DFT results

1. CaMgPt₂Al(100) slab [I4̄m2, No. 119], 12.3 Å thick film: PBEsol surface energy per unit area 1.17 J/m2
2. Y₃BiTe₂(100) slab [C2/m, No. 12], 12.3 Å thick film: HSE06 (remark: doubtful: it includes the strain energy of another functional's geometry) surface energy per unit area 0.39 J/m2
3. ReAl12 [Im-3], (001) surface, 7.5 Å film: LDA (remark: doubtful: it includes the strain energy of another functional's geometry) surface energy per unit area 1.43 J/m2
4. Ta₈Au(110) slab [I4/mmm, No. 139], 13.6 Å thick film: MACE-MPA-0 (machine-learned potential) surface energy per unit area 2.64 J/m2